First-principles data

Calculations on Fm-3m BaF2(110) on Ia-3 Y2O3(110) with r²SCAN+rVV10 with HSE06 band edges yield a valence band offset (BaF₂ relative to Y₂O₃) of -2.89 eV and a conduction band offset (BaF₂ relative to Y₂O₃) of 0.265 eV. Calculations on NbTiNH (space group No. 156) with r2SCAN yield an enthalpy of formation of -1.05 eV per atom. Calculations on orthorhombic YGe₃ (021)/orthorhombic MoO₃ (100) with r²SCAN+rVV10 (remark: this method failed a lab check: work of separation) yield an interfacial work of separation of 0.926 J/m2. Calculations on Fm-3m CdF2(111) on I41/amd ScPO4(100) with r²SCAN+rVV10 yield an interfacial work of separation of 1.09 J/m2, a d_min (film–substrate) of 1.99 angstrom and an interfacial dipole energy of -0.300 eV.